DFT results

| crystal | symmetry | system | functional | remark | DOS within ~0.2 eV of EF [states/eV per atom] | degree of spin polarisation around EF [%] | largest atomic spin magnetic moment [μB] |
|---|---|---|---|---|---|---|---|
| V3Ru2Fe2 | R-3m | (0001) surface, 11.8 Å film | DFT-PBEsol | doubtful | 1.063 | -18.17 | 1.954 |